Computed values

Compound & Symmetry & Case & Theory & Fermi-level DOS per atom [states/(eV atom)] \\
\hline
PdSi & Pnma & free-standing 0.56 nm thick (100) film, 8 atomic layers, both faces Si-terminated and cut 0.97 Å above the next Pd layer & PBEsol + non-self-consistent spin-orbit coupling on rescaled r2SCAN geometries & 0.505 \\